1. YCo2BGe (100) surface (No. 107), d_slab = 3.7 Å: MACE-MPA-0 (machine-learned potential) specific surface energy 1.76 J m⁻²
2. SrPtCuAl5 (010) surface (No. 44), d_slab = 7.3 Å: SevenNet-0 (machine-learned potential) specific surface energy 0.87 J m⁻²
3. IrAsTe (001) surface (No. 14), d_slab = 12.4 Å: TM (remark: doubtful: it includes the strain energy of another functional's geometry) specific surface energy 1.11 J m⁻²
4. Hf3Nb2C3N2 (I4/mmm), (110) surface, 9.0 Å film: HSE (remark: doubtful: it includes the strain energy of another functional's geometry) specific surface energy 1.56 J m⁻²
5. TiAl (Pmma), (010) surface, 5.8 Å film: AM05 (remark: doubtful: it includes the strain energy of another functional's geometry) specific surface energy 1.85 J m⁻²
6. SrInAlTe4 (100) surface (No. 125), d_slab = 12.4 Å: PET-OMat-S (machine-learned potential) specific surface energy 0.14 J m⁻²
7. Ga5NAs4 (100) surface (No. 44), d_slab = 5.8 Å: GGA-PBEsol specific surface energy 0.68 J m⁻²
8. Zr2TiSi2 (100) surface (No. 127), d_slab = 10.2 Å: HSE (remark: doubtful: it includes the strain energy of another functional's geometry) specific surface energy 2.51 J m⁻²
9. LaCoGe3 (100) surface (No. 107), d_slab = 6.5 Å: GGA-PBEsol specific surface energy 1.20 J m⁻²
10. Cd5S2SeTe2 (Cm), (010) surface, 6.5 Å film: MACE-MPA-0 (machine-learned potential) specific surface energy 0.24 J m⁻²
11. SrAgZn2In (100) surface (No. 44), d_slab = 6.5 Å: SevenNet-0 (machine-learned potential) specific surface energy 0.57 J m⁻²
12. BaRh2B2 (101) surface (No. 139), d_slab = 3.7 Å: rev-vdW-DF2 (remark: doubtful: it includes the strain energy of another functional's geometry) specific surface energy 1.56 J m⁻²
13. P4N6O (Pnnm), (010) surface, 10.3 Å film: GGA-PBEsol specific surface energy 1.13 J m⁻²
14. BeCd3S4 (100) surface (No. 121), d_slab = 5.6 Å: PET-OMAD-S (machine-learned potential) specific surface energy 1.09 J m⁻²
15. TaNbW2 (Fm-3m), (110) surface, 6.8 Å film: r²SCAN specific surface energy 3.09 J m⁻²
16. La2Pd2Sn (100) surface (No. 127), d_slab = 15.6 Å: r²SCAN specific surface energy 1.18 J m⁻²
17. ZnCN2 (10-10) surface (No. 166), d_slab = 9.3 Å: HSE specific surface energy 0.75 J m⁻²
18. Tl2HgGeTe4 (001) surface (No. 121), d_slab = 10.5 Å: PET-OMAD-S (machine-learned potential) specific surface energy 0.49 J m⁻²
19. Pb4Cd2S3Se3 (C2/m), (010) surface, 12.4 Å film: PET-OMat-S (machine-learned potential) specific surface energy 0.24 J m⁻²
20. Pd8AuSn2 (Immm), (001) surface, 6.0 Å film: HSE (remark: doubtful: it includes the strain energy of another functional's geometry) specific surface energy 1.47 J m⁻²
21. Ca3Mg3In2 (P-62m), (10-10) surface, 13.9 Å film: PET-OMat-S (machine-learned potential) specific surface energy 0.74 J m⁻²
22. Ta2Pt4Ni3 (001) surface (No. 12), d_slab = 15.1 Å: EAM (force field) specific surface energy 2.11 J m⁻²
23. CoSn4 (Ccce), (110) surface, 10.9 Å film: r²SCAN (remark: doubtful) specific surface energy 0.65 J m⁻²
24. Rh2NiGa3 (110) surface (No. 123), d_slab = 8.5 Å: SG4 (remark: doubtful: it includes the strain energy of another functional's geometry) specific surface energy 1.43 J m⁻²